CuAlO2 (#99)
functional: PBEsol+U
density of electronic states g(E) within roughly 0.2 eV on either side of the Fermi level: 0.117 states/eV per atom